Simulation summary

According to r²SCAN, the bound Br–vacancy pair, with the vacancy on the Al site, in AlIr (Pm3̄m, #221) (Br next to 8 Ir and 6 Al) (remark: not checked against measurements; the real crystal is probably full of vacancies, unlike this ideal one; the small cell strains the interstitial, raising its energy) has an interstitial Br–vacancy binding energy without zero-point correction (positive = attractive) of 5.40 eV and an interstitial Br–vacancy binding energy including zero-point energy (positive = attractive) of 5.43 eV. According to optB88-vdW//rev-vdW-DF2, the reaction HfCpN* + H* → HfN* + CpH* on Hf/N-terminated HfN(100) (remark: this method puts whole depositions too far uphill) has a ΔE_rxn (species adsorbed separately) of 1.09 eV. At the r2SCAN+rVV10 level, GaN(101̄0):OH,H (one OH per top Ga, one H per top N) + 4.1 HF nm⁻² (0.99 nm² cell) (remark: a rebuilt layer, which a real surface needn't reach; from a provisional projection) shows a mean ICOHP per H-N bond, added H with 1 N neighbors of -8.89 eV and a mean ICOBI per H–N bond, added H with 1 N neighbors of 0.86. According to RPBE//r2SCAN+rVV10, the reaction AlCl2* → AlCl* + Cl* (decomposition of an adsorbed fragment; the group's Cl moves to a surface Ge atom that is bonded to its site, and its Al atom bonds to a surface Ge atom that is two bonds from its site) at neighbouring atoms of two dimers in one row (Ge-AlCl2 and Ge-Cl) on otherwise bare Ge(001)-(2×1) (2.56 nm² cell) (remark: r2SCAN+rVV10 missed its lab check on barriers; a higher saddle may lie on the way; a state with two lone dangling bonds may have a lower, spin-polarized form; the surface rearranged as it relaxed) has a ΔE‡ of 1.28 eV and a ΔE‡_rev of 0.08 eV. According to r2SCAN + harmonic transition-state theory, Ar migration by the interstitial mechanism in ZrSi2 (Cmcm) (at rest Ar takes a site of Si and pushes that atom out, in the slowest direction, along [010]) (remark: not checked against measurements; the small cell strains the saddle, raising its energy; one saddle of the network is mostly a move of host atoms, with an assumed prefactor; most of the impurity would be trapped at vacancies, so a measured diffusivity would be lower; reaching this path from the most stable site may cost more) has a log₁₀ D (D in m²/s) at 100 °C of -57.1, a log₁₀ D (D in m²/s) at 400 °C of -34.6, a log₁₀ D (D in m²/s) at 800 °C of -24.2, an activation energy for diffusion from the Arrhenius slope at 400 °C of 3.74 eV and a log10 of the diffusion pre-exponential factor D0 (m²/s) at 400 °C of -6.6. According to rev-vdW-DF2, NH₂NH adsorbed on the Ru(101̄5) surface precovered with 5.9 × 10^14 C₂H₅/cm² (1.35 nm² cell) (remark: this method missed its lab check on clean surfaces; the layer rearranges into a higher form than its reference, and a lower one may exist; the layer has a lower arrangement that the search missed; the search may have missed a lower arrangement of the layer) has a formation energy relative to NH₃(g) and H₂(g) of 0.86 eV and an E_ads − E_ads(clean surface), positive if weaker of 0.92 eV. According to HSE06 band edges on the r2SCAN+rVV10 line-up, the Ag(111)/w-ZnO(0001)/Ag(111) capacitor in short circuit (8 cation planes thick, fcc Ag strained to fit the film, abrupt single-domain model) (remark: this method missed its lab check; sensitive to the k-mesh; a band edge is near the Fermi level in r2SCAN+rVV10, so carriers may spill into the film) has an n-type SBH (polarization away from the interface) of 0.43 eV, a Φn (P pointing toward the interface) of 0.09 eV, a hole Schottky barrier height with polarization pointing away from the interface of 2.12 eV and a hole barrier Φh at the interface with positive bound polarization charge of 2.47 eV. At the RPBE on r2SCAN geometries level, Li on Ir's site in IrO2 (P42/mnm) (rich limits set by the pure elements or spontaneous vacancies, ignoring other compounds) (remark: not checked against measurements) shows a Li impurity formation energy in the Ir-rich limit, referenced to bulk Li of -2.03 eV and a Li impurity formation energy in the O-rich limit, referenced to bulk Li of -3.86 eV.